Crystal; Space group; Case; Method; Remark; Result; measured
HgCd2STe2; P3m1, no. 156; -; revPBE; -; calculated bandgap 0.00 eV; -
SnSi5C6; P3m1, no. 156; -; DFT-PBEsol; without LO-TO splitting; highest optical phonon frequency at Γ 934 cm-1; -
Co4GdB4; P42/nmc, no. 137; uniaxial [110] strain of +1.2%; MACE-MPA-0 (machine-learned potential); -; mean atomic volume 9.8 Å³ per atom; -
CdI2-type platinum diselenide; -; -0.75% biaxial strain parallel to (0001); PBE+D3(BJ); -; "lattice constant a 3.743 Å; cell parameter along the c axis 4.868 Å; ρ 9.924 g/cm³; average nearest-neighbor distance ⟨dNN⟩ 2.520 Å; distance from platinum to the closest atom in its first coordination shell 2.520 Å; longest Pt–neighbour distance in the first coordination sphere 2.520 Å"; "unstrained PtSe2 (CdI2 type, P-3m1): a = 3.73, c = 5.07 Å (X-ray diffraction); unstrained PtSe2 (P-3m1): density = 9.53 g/cm³"
SnHfCa2O6; Amm2, no. 38; -; BLYP; doubtful; reciprocal of the direction-averaged inverse hole effective mass 1.774 m_0; -
CuGe3Se3Te; P4/mmm, no. 123; -; MACE-MPA-0 (machine-learned potential); -; "Voigt–Reuss–Hill shear modulus 31.77 GPa; VRH Young's modulus 81.08 GPa; stiffness matrix element C11 135.2 GPa; stiffness matrix element C12 18.42 GPa; stiffness matrix element C13 22.92 GPa; stiffness matrix element C33 144.9 GPa"; -
BiMnSbTe4; -; two-dimensional (2D) nanosheet, +2.4% in-plane biaxial strain; DFT-HSE06; -; calculated bandgap 0.94 eV; -
TaTiSi4; Amm2, no. 38; -; DFT-PBE; -; density of states within about 0.2 eV of the Fermi energy 0.424 states/eV per atom; -
alpha-PbO2-type tin dioxide; -; -; SevenNet-0 (machine-learned potential); -; lowest optical-branch frequency at the BZ center (negative for an imaginary mode) 123.2 cm-1; -
ZnSiO3; Cm; +2% uniaxial strain along [001]; PBE+D3; -; me* 0.32 m_0; -
Ti3HfO8; Amm2, no. 38; lattice parameters set to HfZr3O8 values; DFT-PBEsol; -; "average nearest-neighbor distance ⟨dNN⟩ 1.949 Å; average Ti-site bond length (4 nearest neighbors) 1.953 Å"; -
cubic perovskite MoNaO3; -; -; DFT (LDA); -; bulk modulus B 224 GPa; -